We ran DFT (r2SCAN) on a (010) slab of SrLa2IrO6 (No. 14) and found that its specific surface energy is 1.05 J m⁻².

When a (10-12) slab of SrBeSi (No. 194) is calculated with DFT (r2SCAN), the specific surface energy is 0.98 J m⁻².

When the (11-20) surface of SrCoAl4 (P6/mmm) (no spin) is calculated with DFT (r2SCAN) (remark: perhaps lowered by a distortion), the specific surface energy is 0.93 J m⁻².

When a (101) slab of Sc4Mo12N21 (No. 8) is calculated with DFT-PBEsol, the specific surface energy is 2.49 J m⁻².

We ran r²SCAN+rVV10 on the (100) surface of Na3In2AlTe6 (I-42d) and found that its specific surface energy is 0.44 J m⁻².

We ran r²SCAN+rVV10 on a (211) slab of Li4CuGa2SbS8 (No. 111) and found that its specific surface energy is 0.69 J m⁻².

When a (01-12) slab of Pd3S2 (No. 155) is calculated with RPBE, the specific surface energy is 0.35 J m⁻².

When a (110) slab of Ni(NO3)2 (No. 14) is calculated with r²SCAN+U, the specific surface energy is 0.33 J m⁻².

We ran DFT (r2SCAN) on a (001) slab of Ta2Mo16H3Te24 (No. 2) and found that its specific surface energy is 0.30 J m⁻².

We ran DFT (r2SCAN) on a (111) slab of TiNiB2 (No. 63) (nonmagnetic calculation) and found that its specific surface energy is 2.93 J m⁻².

When a (100) slab of Mo2MnSi2 (No. 127) is calculated with DFT (r2SCAN), the specific surface energy is 2.17 J m⁻².

We ran r²SCAN+rVV10 on a (001) slab of CuAu-ordered CuAlSe2 (remark: may be polar) and found that its specific surface energy is 1.43 J m⁻².

We ran DFT (r2SCAN) on a (001) slab of La4Ru (No. 141) and found that its specific surface energy is 0.77 J m⁻².

We ran DFT (r2SCAN) on a (11-20) slab of NiCuGa3 (No. 156) (nonmagnetic calculation) and found that its specific surface energy is 1.05 J m⁻².

When a (104) slab of SmTc2Ge2 (No. 139) is calculated with DFT (r2SCAN), the specific surface energy is 1.38 J m⁻².

We ran r²SCAN+rVV10 on a (102) slab of AgCuI2 (No. 122) and found that its specific surface energy is 0.20 J m⁻².

We ran DFT (r2SCAN) on a (10-11) slab of NbMnCo3Si (No. 160) and found that its specific surface energy is 2.55 J m⁻².

When a (111) slab of CsRb2SeF (No. 33) is calculated with DFT (r2SCAN), the specific surface energy is 0.28 J m⁻².

When a (20-3) slab of NiCu4Ge (No. 11) (nonmagnetic calculation) is calculated with DFT (r2SCAN), the specific surface energy is 1.41 J m⁻².

We ran DFT (r2SCAN) on a (100) slab of Pt7Sn3 (No. 12) and found that its specific surface energy is 0.96 J m⁻².

When a (10-13) slab of BaCu2Si (No. 194) is calculated with DFT (r2SCAN), the specific surface energy is 0.91 J m⁻².

When a (11-20) slab of Bi4Te3Se3 (No. 160) is calculated with r²SCAN+rVV10, the specific surface energy is 0.57 J m⁻².

When a (100) slab of AgCdIn2V3O12 (No. 15) is calculated with DFT (r2SCAN), the specific surface energy is 0.58 J m⁻².

We ran r²SCAN+rVV10 on a (100) slab of TlZn2Cl5 (No. 227) (remark: perhaps lowered by a distortion) and found that its specific surface energy is 0.20 J m⁻².